Simulation summary

tungsten mononitride (WN) (space group P6_3mc), P on the N site, 1-in-18 replacement | rev-vdW-DF2 | near-Fermi-level density of states (DOS, window half-width ≈ 0.4 eV): 0.547 states/eV per atom
2H-tungsten ditelluride (space group P6_3/mmc), 2D slab, 1L nanosheet | optB86b-vdW | E_vac − E_VBM: 4.9 eV
Ca2CdPd, (010) surface slab, around 8 Å in thickness, indices relative to the ordered structure's axes, outermost Ca exchanged for Ba | rVV10 (remark: doubtful) | near-Fermi-level density of states (DOS, window half-width ≈ 0.2 eV): 0.747 states/eV per atom
ZrS2, sheet, under -0.75% of biaxial strain in its plane | HSE06 | conduction band minimum below the vacuum level: 5.1 eV